DFT results

Task: estimate the r2SCAN result for the (100) surface of ScTiCu4 (space group P4/mmm) (ending in half a plane of ScCu2 over TiCu2).
Answer: mean in-plane tensile surface stress 1.2 N/m